First-principles data

cubic perovskite SrTiO3, Si substitutional on O (Si_O), on 1 of 24 sublattice sites; DFT (PBEsol); ΔE_sub: 11.17 eV
CuC4NH3I [P-1], Ag substitutional on Cu (Ag_Cu), on 1 of 4 sublattice sites; PET-OMat-S+D3(BJ) (machine-learned potential); ΔE_sub: 0.11 eV